the reaction Ir(EtCp)(cod)* → Ir(cyclo[C(CHCH3)CHCHCHCH])(cod)* + H* on Ir(111) precovered with 3.7 NH per nm², 1.61 nm² cell, cod: 1,5-cyclooctadiene / harmonic transition-state theory on rev-vdW-DF2 (remark: this method missed its lab check on clean surfaces' barriers; the search may have missed a lower arrangement of the layer; any barrier to entering the layer is left out; may be too fast, as any rise to the separated fragments isn't counted) / log10 of the reaction probability per collision from the gas (300 °C, if the layer doesn't block it) -3.3
CH3C* on Cu(111), surface cell area 0.9 nm² / RPBE//rev-vdW-DF2 / mean formation energy per adsorbate (7.8 per nm², against CH4(g) and H2(g)) 3.78 eV / mean formation energy per adsorbate (8.9 per nm², against CH4(g) and H2(g)) 3.92 eV
isolated Ir adatom on the clean, W-terminated WC(0001) surface, before reaction with the surface / r2SCAN+rVV10 (remark: this method missed its lab check) / binding energy against the free atom (positive if bound) 7.34 eV
Heusler AlHfPd2 / HSE06 (remark: not checked against measurements; the lattice has imaginary phonons at 295 K in one or more functionals) / Fermi surface area summed over both spins 26.2 Å⁻² / mean Fermi velocity 6.19 ×10⁵ m/s / density of states at the Fermi level 0.457 states/(eV atom)
N_O defect in melt-quenched amorphous InGaZnO4 (quench rate: 270 K/ps), O site originally coordinated by Ga (1.82 Å) and two In (2.14 and 2.32 Å) / HISS (remark: a learned potential made the glass; not checked against measurements, and a related check on crystals missed; a single hole may be bound too weakly; one site in one model) / transition level below conduction band (+1/0) 0.82 eV / transition level below conduction band (0/-1) 1.23 eV / transition level above valence band (+1/0) 2.55 eV / transition level above valence band (0/-1) 2.14 eV
diamond cubic silicon in #227, Zn_Si–V_Si complex, charge -1, spin 1/2, about Cs symmetry, nucleus: Si with 3 Si at 2.36 to 2.39 Å and 1 Zn at 2.78 Å, with the most spin / PBEsol on HSE06 geometries / net spin on the atom (in its Voronoi cell) 0.132 electrons
atomic N adsorbed on α-cristobalite SiO2(101) with 2.4 OSiMe3 and 2.4 OH per nm², areal density of adsorbates: 0.61 nm⁻² / r2SCAN+rVV10 (remark: one of several forms of this termination; at best metastable, as a reacted form is lower in r2SCAN+rVV10) / net Bader charge on the adsorbate -0.01 e / vacuum level shift on adsorption 0.00 eV / magnitude of the adsorbate's Hirshfeld spin moment 2.84 μB
clean RuAl(110) surface, surface Ru atom (bonded to 6 Al and 4 Ru, and to Si of the adsorbate; 0.1 Å above the adsorbate-free surface's top heavy atom; one of 2 alike) beside intact adsorbed SiH2, adsorbed at an areal density of 1.00/nm² / r2SCAN+rVV10 (remark: at best metastable, as a reacted form is lower) / shortest bond length Ru-Al 2.58 Å / longest bond length Ru-Al 2.64 Å / shortest bond length Ru-Ru 2.84 Å / longest bond length Ru-Ru 3.12 Å / bond length Ru-Si (to the adsorbate) 2.39 Å
InMe3 adsorbed on a free monolayer of MoS2, molecular adsorption, coverage 0.72 nm⁻² / ωB97M-V//r2SCAN+rVV10 (remark: not checked against measurements) / adsorption energy (negative if bound) -0.63 eV
otherwise hydrogen-covered silicon (110) surface, reaction SiHCl3(g) → SiHCl2* + Cl* (dissociative adsorption; SiHCl2 goes to the Ge atom and Cl to the Si atom) at two bonded surface atoms (bare Si and bare Ge), 1.25 nm² surface cell / HSE06-D3(BJ)//r2SCAN+rVV10 with a ωB97M-V cluster correction (remark: not checked against measurements) / adsorption energy before reaction (negative if bound) -0.49 eV / reaction energy (from the separated reactants to the product) -2.27 eV
MoO2Cl2 adsorbed on hydroxylated wurtzite ZnO(10-10), with 3.0 terminal OH, 3.0 bridging OH and 3.0 H2O per nm², coverage 0.75 per nm², reacted: split into MoO3HCl (with OH from the surface, unbound) and Cl (on Zn), 1 Mo-Cl bond opened / r2SCAN+rVV10 (remark: not checked against measurements; other products may be lower) / reactive adsorption energy from the gas (negative if exothermic) -1.56 eV
dissociation of Ni(CH3N(CH3)CH2C(CH3)O)* into Ni* and CH3N(CH3)CH2C(CH3)O* on Si-terminated NiSi2(111) / r2SCAN+rVV10//rev-vdW-DF2 (remark: the same calculation in rev-vdW-DF2 missed its lab check; the surface itself rearranges; an earlier saddle may be higher) / activation barrier from the adsorbed reactant 0.68 eV
Rh(CH2CHCH2)3(g) + Al(CH3)3(g) → RhAl(s) + 2 CH3CHCH2(g) + 3 C2H4(g) / rev-vdW-DF2 (remark: this method missed its lab check, putting depositions too far uphill) / electronic reaction energy -1.86 eV / reaction free energy with each gas at 1 bar (200 °C) -4.00 eV / reaction free energy with each gas at 1 bar (300 °C) -4.43 eV / reaction free energy with each gas at 1 bar (400 °C) -4.85 eV
an isolated pair of neutral In and Sn atoms, lowest electronic state found, classical scattering by the repulsive part of the potential, by centre-of-mass energy / scalar-relativistic CCSD(T) (remark: not checked against measurements) / momentum-transfer cross section (at 100 eV) 5.45 Å²
gaseous MnCp, name: (cyclopentadienyl)manganese / ωB97X-D3(BJ) / Mn-C distance (center to ligand) 2.388 Å
porous low-k organosilicate glass (SiCOH) with two methyl groups per three Si atoms (simulated as Si27C18O45H54), reaction Si-CH3 + H2 → Si-H + CH4 of one molecule with one Si-CH3 bond, attack on Si bonded to 3 O and 1 C, cleaving one 1.84 Å bond to C that carries 3 H and 1 Si, at 110°, 111° and 111° to that bond, site chosen for low TS energy / r2SCAN+rVV10 (remark: barely checked against measurements; the glass is a bond-switching model; other bonds change too; probably about 0.2 eV too low, to judge by coupled cluster on molecules) / transition-state energy (relative to the free gas and the empty glass) 2.90 eV / activation barrier (from the molecule's lowest state beside the bond) 2.95 eV